{"formula": "Cu2AuZn3", "sg": "Cmmm", "xc": "DFT-r2SCAN", "modulus of rigidity (G) [GPa]": 36.2, "Young's modulus of elasticity [GPa]": 99.6, "Poisson's coefficient ν": 0.38, "volumetric mass density [g/cm^3]": 10.6, "bulk modulus [GPa]": 134, "universal elastic anisotropy (A_U)": 4.9}
{"formula": "CuAg7", "sg": "P4/mmm", "xc": "DFT-r2SCAN", "modulus of rigidity (G) [GPa]": 30.3, "Young's modulus of elasticity [GPa]": 83.2, "Poisson's coefficient ν": 0.37, "volumetric mass density [g/cm^3]": 10.3, "bulk modulus [GPa]": 108, "universal elastic anisotropy (A_U)": 1.4}
{"formula": "CaCr2(PO4)2", "sg": "P-1", "xc": "r²SCAN+U", "modulus of rigidity (G) [GPa]": 39.8, "Young's modulus of elasticity [GPa]": 103, "Poisson's coefficient ν": 0.29, "volumetric mass density [g/cm^3]": 3.46, "bulk modulus [GPa]": 78.8, "universal elastic anisotropy (A_U)": 0.54}
{"formula": "TiMo3B4", "sg": "Amm2", "xc": "DFT-r2SCAN", "modulus of rigidity (G) [GPa]": 208, "Young's modulus of elasticity [GPa]": 507, "Poisson's coefficient ν": 0.22, "volumetric mass density [g/cm^3]": 7.67, "bulk modulus [GPa]": 300, "universal elastic anisotropy (A_U)": 0.09}
{"formula": "Y3ReB7", "sg": "Cmcm", "xc": "DFT-r2SCAN", "modulus of rigidity (G) [GPa]": 147, "Young's modulus of elasticity [GPa]": 345, "Poisson's coefficient ν": 0.17, "volumetric mass density [g/cm^3]": 6.70, "bulk modulus [GPa]": 174, "universal elastic anisotropy (A_U)": 0.08}
{"formula": "Cr3Se3S", "sg": "Cm", "xc": "DFT-r2SCAN", "modulus of rigidity (G) [GPa]": 37.3, "Young's modulus of elasticity [GPa]": 95.5, "Poisson's coefficient ν": 0.28, "volumetric mass density [g/cm^3]": 5.19, "bulk modulus [GPa]": 71.5, "universal elastic anisotropy (A_U)": 0.28}
{"formula": "LaIrSbO", "sg": "P4/nmm", "xc": "DFT-r2SCAN", "modulus of rigidity (G) [GPa]": 49.2, "Young's modulus of elasticity [GPa]": 126, "Poisson's coefficient ν": 0.28, "volumetric mass density [g/cm^3]": 9.68, "bulk modulus [GPa]": 86.8, "universal elastic anisotropy (A_U)": 0.94}
{"formula": "Au4In2BiSb", "sg": "I4/mmm", "xc": "DFT-r2SCAN", "modulus of rigidity (G) [GPa]": 11.5, "Young's modulus of elasticity [GPa]": 32.9, "Poisson's coefficient ν": 0.43, "volumetric mass density [g/cm^3]": 11.8, "bulk modulus [GPa]": 76.7, "universal elastic anisotropy (A_U)": 39}
{"formula": "Sc4CN", "sg": "P2/m", "xc": "DFT-r2SCAN", "modulus of rigidity (G) [GPa]": 45.6, "Young's modulus of elasticity [GPa]": 118, "Poisson's coefficient ν": 0.29, "volumetric mass density [g/cm^3]": 3.36, "bulk modulus [GPa]": 92.5, "universal elastic anisotropy (A_U)": 4.5}
{"formula": "Ba6Ga5N", "sg": "R-3c", "experimental value": "density 5.21 g/cm³ (trigonal, calculated from X-ray cell)", "xc": "DFT-r2SCAN", "modulus of rigidity (G) [GPa]": 17.4, "Young's modulus of elasticity [GPa]": 43.6, "Poisson's coefficient ν": 0.26, "volumetric mass density [g/cm^3]": 5.21, "bulk modulus [GPa]": 29.9, "universal elastic anisotropy (A_U)": 0.20}
{"formula": "MnGaIrO6", "sg": "C2/c", "xc": "r²SCAN+U", "modulus of rigidity (G) [GPa]": 84.7, "Young's modulus of elasticity [GPa]": 214, "Poisson's coefficient ν": 0.26, "volumetric mass density [g/cm^3]": 7.39, "bulk modulus [GPa]": 133, "universal elastic anisotropy (A_U)": 0.74}
{"formula": "Ti4InGaC2", "sg": "P-6m2", "xc": "DFT-r2SCAN", "modulus of rigidity (G) [GPa]": 113, "Young's modulus of elasticity [GPa]": 268, "Poisson's coefficient ν": 0.19, "volumetric mass density [g/cm^3]": 5.80, "bulk modulus [GPa]": 144, "universal elastic anisotropy (A_U)": 0.05}